First-principles data

Task: estimate the GGA-PBEsol result for Rb5RhSeO2 [No. 123].
Answer: net spin moment 0.22 Bohr magnetons per atom

Q: What does r²SCAN give for In4Bi [No. 164] (+3.6% [0001]/[11-20] shear strain)?
A: The mean NN distance is 3.267 Å and the shortest Bi–X distance (X in the first shell) is 3.362 Å.

As measured, In0.4Ga0.6P (alloy, F-43m) has a band gap of 1.85 eV (approximate; 30-35 nm film made by In ion implantation of GaP(111) and annealing).
Q: What does HSE06 give for ordered In0.4Ga0.6P [No. 8]?
A: The calculated bandgap is 2.05 eV.

Q: What does HSE06 give for Zr2N2O [No. 12] (biaxially strained by +3% in the (100) plane)?
A: The calculated bandgap is 2.69 eV.

Q: What does SCAN0 give for LuScRh2Te2 [P-4m2]?
A: The V/N is 20.7 Å^3/atom.

Q: What does vdW-DF-cx give for VTiTaGe3 [No. 44]?
A: The N(E) within ~0.2 eV of E_F is 0.828 states/eV per atom.

Q: What does GGA-PBEsol give for Nb2Co4AlGa [No. 123] (P4/mmm atomic arrangement with 100% mixed pairs)?
A: The V/N is 12.7 Å^3/atom.

Task: estimate the DD-r²SCANH result for BaTl2Se2O8 [R-3m] (+3.6% shear strain between [0001] and [11-20]).
Answer: calculated E_g (direct) 6.993 eV

Task: estimate the rSCAN result for Ba2AlGeP [No. 11].
Answer: effective mass of electrons 0.44 m0

Q: What does vdW-DF-cx give for Y4S3O4 [No. 38] (at a pressure of 4.5 GPa)?
A: The calculated bandgap is 2.16 eV.

Task: estimate the r²SCAN result for Zr3W [No. 71].
Answer: bulk modulus 114 GPa

Q: What does GGA-PBEsol give for ordered SrZn1.5Cd2.5 [No. 115]?
A: The N(E) within ~0.2 eV of E_F is 0.540 states/eV per atom.